crystal & symmetry & system & theory & remark & result & experiment \\
\hline
Al2CoMn & Fm-3m & ISPIN = 1 & r2SCAN meta-GGA & - & formation energy -0.15 eV/atom & - \\
CuO3V & Im-3 & - & r2SCAN meta-GGA & - & density 5.74 g/cm³; energy above competing phases 76 meV/atom; cohesive energy 5.26 eV/atom; states at Fermi level 0.27 per eV per atom & - \\
GaS5SbSr2 & Pnma & - & DD-r2SCANH with spin-orbit coupling & - & theoretical band gap 3.14 eV & - \\
Zr2ZnAs & P21/m & (20-1) surface & r2SCAN meta-GGA & - & work function 4.00 eV & - \\
PbGaO(BO3) & Pnma & element: O, hole: whole & r2SCAN, with a whole hole & - & first inflection of the O K edge with a whole hole 532.5 eV; first peak of the O K edge with a whole hole 534.6 eV; cross-section at the first peak of the O K edge with a whole hole 1.046 Mb; tallest peak of the O K edge with a whole hole 534.6 eV & - \\
InKSe2 & I-42d & - & r2SCAN+rVV10 & - & formation energy -1.06 eV/atom & - \\
F2OV & Cc & - & derived from the RPA on the spins' coupling (on r2SCAN+U's orbitals) & - & lead of the best antiparallel order over parallel spins by the RPA 7 meV per magnetic atom & - \\
Cu2KSb2 & C2/m & - & r2SCAN meta-GGA & - & bulk modulus 45 GPa & - \\
O11Si4V2 & P-1 & - & r2SCAN+DMFT at 600 K, paramagnetic & - & largest instantaneous local moment along one axis by DMFT 2.14 μB; paramagnet's largest lasting local moment along one axis by DMFT 1.97 μB; gap of the paramagnet by DMFT 1.96 eV & - \\
SeSiY2 & Cmcm & - & r2SCAN+rVV10 & - & mass that the first step takes up as O2 2.8 % & - \\
AuNb (001) & Cmme & - & r2SCAN meta-GGA & - & surface energy 1.08 J/m2 & - \\
Mg2ZnAs2 & P3m1 & - & HSE06 hybrid DFT & - & theoretical band gap 1.15 eV & - \\
Au & Fm-3m & - & r2SCAN meta-GGA & - & density 18.65 g/cm³; energy above competing phases 2 meV/atom; cohesive energy 3.42 eV/atom; states at Fermi level 0.27 per eV per atom & density 19.32 g/cm³ (ccp, 293 K), cohesive energy 3.81 eV per atom (fcc) \\
Ba2Cu3NdO6 & P4/mmm & - & r2SCAN meta-GGA & 4f moments left out & largest atomic moment 0.50 μB; magnetisation 0.00 T; size of the spin polarisation at Fermi level 0.00 %; lead of parallel spins over the best other order -61 meV per magnetic atom & ordered moment 0.76 μB (for Nd, along c, 0 K) \\
GaO4Ru & Cmmm & - & r2SCAN meta-GGA & - & density 6.24 g/cm³; energy above competing phases 22 meV/atom; cohesive energy 4.87 eV/atom; states at Fermi level 0.11 per eV per atom & - \\
O9TiV3 & C2/m & - & HSE06 hybrid DFT & - & volume 12.0 Å³/atom & - \\
OPYZn & R-3m & - & HSE06 hybrid DFT & - & theoretical least direct gap 2.09 eV & - \\
SbSnTi4 & P-6m2 & - & r2SCAN meta-GGA & - & bulk modulus 118 GPa & - \\
pyrite-type MgSe2 & - & - & r2SCAN+rVV10 & - & bulk modulus 57 GPa & - \\
CaLi2Se4Si (101) & I-42m & - & r2SCAN meta-GGA & - & surface energy 0.43 J/m2 & - \\
CuGaSeS & Cc & (010) surface & r2SCAN meta-GGA & - & surface energy 0.46 J/m2 & - \\
IrMn5 (001) & Cmmm & - & r2SCAN meta-GGA & - & surface energy 2.06 J/m2 & - \\
N3O9Y & P21/c & - & r2SCAN meta-GGA & - & net magnetic moment 0.00 μB/atom & - \\
CuGaMnSe3 & I-42d & - & r2SCAN+rVV10 & - & largest atomic moment 4.19 μB; magnetisation 0.00 T; lead of parallel spins over the best other order -95 meV per magnetic atom & - \\